Calculated properties

r2SCAN run on molybdenum hemicarbide (Mo2C) (Pbcn, no. 60), point defect O_i, another low site, O next to 4 Mo and 3 C, 1.54 Å from the nearest ideal Mo site finished: partial charge on oxygen from Bader analysis = -1.15 e, V_Bader(O) = 7.9 Å³
ωB97M-V/C-PCM//B3LYP-D4 run on HF + SiF2(OH)(GeH3) → SiF3(OH) + GeH4 (in water), undissociated molecules at 1 mol/L in pure water, no explicit solvent (remark: checked against only a few measurements) finished: ΔG at 25 °C = -132.1 kJ/mol
PBEsol ΔSCF on r2SCAN+rVV10 geometries run on (2×2)-O_hcp/Ru(0001) at θ_O = 0.25, N atom (bonded to 2 H and C, and to Ru of the surface) of intact adsorbed MeNH2, coverage 0.99 per nm² (remark: its lab check passed, but had no case like this) finished: N 1s BE (vs. EF, one-point calibration to experiment) = 399.77 eV
PBEsol ΔSCF on r2SCAN+rVV10 geometries run on OH-terminated m-ZrO2(-111) (4.5 bridging OH nm⁻²), C atom (bonded to H and 2 C; one of 4 alike) of intact adsorbed MgCp2, coverage 0.75 per nm² (remark: its lab check passed, but had no case like this; partly dissociated, with a bond stretched by over 18%; a bond of the surface opens) finished: BE(C 1s) relative to E_vac of the surface prior to adsorption (single-line experimental calibration) = 287.96 eV
r2SCAN+rVV10 run on amorphous InGaZnO4 with 6.9 OH per nm², band of the bend of OH bonded to Ga and In (the highest in wavenumber of 4 such; one mode per cell) at the reacting site before the step O-H* + MoO2Cl2 → O-MoO2Cl* + HCl, 1.2 nm² cell (remark: such values missed their lab check in r2SCAN+rVV10; one small patch, and a learned potential made the glass) finished: harmonic frequency = 1052 1/cm, harmonic frequency of the deuterated isotopologue (D replacing H) = 778 1/cm
optB88-vdW//rev-vdW-DF2 run on reaction Ni(Me-amd)2* → Ni(Me-amd)* + Me-amd* on Ni(111), Me-amd: N,N'-dimethylacetamidinate (remark: the same calculation in rev-vdW-DF2 missed its lab check; the barrier may be too low, as DFT didn't follow the whole path) finished: activation energy (Ea) relative to the adsorbed reactant state = 0.85 eV, transition-state energy relative to the gas-phase reactant = -2.52 eV
transition-state theory on r2SCAN+rVV10 run on β-Si3N4(0001) at surface densities of 6.0 F nm⁻² and 6.0 NH nm⁻², etch step (*N)SiF3 + HF(g) → *NH + SiF4(g) (HF breaking the last Si-N back bond; once the site has reacted with 2 HF), 1.50 nm² cell (remark: this method missed its lab check on barriers) finished: log10 of the rate of passage through the TS in s⁻¹ per free site from the gas-phase reactant at 1 Torr and 25 °C = -10.0, log10 of the rate of passage through the TS in s⁻¹ per free site from the gas-phase reactant at 1 Torr and 250 °C = -4.7, log10 of the rate of passage through the TS in s⁻¹ per free site from the gas-phase reactant at 1 Torr and 600 °C = -1.9, log10 of the elementary-step rate constant in s⁻¹ from the adsorbed state at T = 25 °C = -6.2, log10 of the elementary-step rate constant in s⁻¹ from the adsorbed state at T = 250 °C = 1.3, log10 of the elementary-step rate constant in s⁻¹ from the adsorbed state at T = 600 °C = 5.3
HSE06 run on regular C-C bond with added H and OH near the interface of SiO2 on the polar faces of 4H-SiC (model 4), 1.1 Å into the 4H-SiC from interface 1, the Si face, (0001), of 4H-SiC against SiO2 (remark: one site in one model; a lower structure may be missing; the defect moves or rebonds away from this site; its depth differs with its charge; this method missed its lab check) finished: trap energy ET − EV for the +1/0 transition, with EV of 4H-SiC = 0.99 eV
r2SCAN ΔSCF on r2SCAN+rVV10 geometries run on a-Al2O3 (7.2 OH/nm²), N atom (in C8H25N4Zr; bonded to 2 C and Zr; one of 3 alike) of reacted Zr(NMe2)4 (turned into C8H25N4Zr (with H from the slab, on O)), coverage 0.45 per nm² (remark: its lab check passed, but had no case like this; one small patch, and a learned potential made the glass; the surface is metastable, as it has a lower form; other products may be lower) finished: BE(N 1s) relative to E_vac of the surface prior to adsorption (single-line experimental calibration) = 402.28 eV
HSE06 run on zinc-blende gallium(III) antimonide (F-43m, no. 216), Zn_Ga-V_Sb associate, in its lowest form at each charge (remark: a charge isn't stable at this strain; not checked against measurements) finished: ΔE^f (q = +2, EF = Ev, hydrostatic, ΔV/V0 = -1.5%) = 137 meV, ΔEf at -2% biaxial strain in the (001) plane, lowest-energy defect orientation, q = +2, EF = E_VBM = 333 meV, ΔE_form (-1% strain, uniaxial stress ∥ [110], q = +2, EF at VBM, most stable orientation) = 159 meV
r2SCAN+rVV10 run on Mg3CdTe4 (P-43m, no. 215), point defect Ta_Mg, an ordered alloy finished: nearest-neighbour Ta–Te distance, charge state 0 = 2.79 Å, off-centre displacement of the Ta atom at charge 0 = 0.07 Å, nearest-neighbour Ta–Te distance, charge state -1 = 2.81 Å, off-centre displacement of the Ta atom at charge -1 = 0.33 Å
ωB97X-D3(BJ) run on gas-phase protonolysis TS for SiCl3I + HI → SiCl2I2 + HCl, singlet path finished: forming H–Cl bond length = 1.42 Å, Mayer bond order (MBO) of the H–Cl bond being formed = 0.63
HSE06-D3(BJ)//r2SCAN+rVV10 with a ωB97M-V cluster correction run on Si0.5Ge0.5(100)-(2×1):H (one H per dimer atom), etch step F2(g) → F (on the site's neighbour Si) + F (on the site's own Si), with the surface's Si-Si (the named bond) parted (the first reaction of F2 near the Si-Si back bond of (*GeH)(*Si)2SiH), near the site: one Si that starts bonded to Si at 2.35, Si at 2.36, Si at 2.40 and Ge at 2.41 Å, 1.22 nm² cell (remark: not checked against measurements; one random arrangement of the alloy) finished: E_rxn (product minus isolated reactants) = -7.17 eV
LAK on r2SCAN geometries run on amorphous In-Ga-Zn oxide (In:Ga:Zn = 1:4:1), O atom (bonded to 2 Ga and 2 Zn; 3.79 Å from the defect) at an O vacancy holding two H (charge +2; as one H on metal and a hydroxyl; the missing O was bonded to 3 Ga and 1 Zn; nearest metals Ga at 1.8 Å, Ga at 2.0 Å, Ga at 2.4 Å, Zn at 2.7 Å and Ga at 3.5 Å) (remark: such values missed their lab check; a learned potential made the glass) finished: nuclear quadrupole coupling constant C_Q of ¹⁷O = -2.22 MHz
r2SCAN run on hexagonal lanthanum sesquioxide, F_O-Si_La associate, charge 0, at a 4-fold site of O, C1 but nearly Cs symmetry, atom: the defect's F, with 3 La and 2 O as neighbours finished: largest wavenumber from the one-atom partial Hessian (rest of the lattice frozen) = 301 1/cm, single-atom vibrational frequency along the axis of intermediate stiffness with all other atoms frozen = 258 1/cm, Einstein wavenumber along the softest principal axis (all other atoms fixed) = 215 1/cm
HSE06 run on antiferrodistortive strontium titanium trioxide, point defect Ir_Ti, net spin 2 μB at charge +1 and 1 μB at charge 0 (remark: the carrier changes its orbital on the way; depends on the cell's size; may include a distortion of the host itself; from an extrapolated curve; such barriers missed their lab check, and real ones can be far lower) finished: classical barrier to electron trapping by the defect in charge state +1, from configuration-coordinate curves = 0.19 eV, classical activation energy for hole capture at charge 0, from the CC diagram = 0.19 eV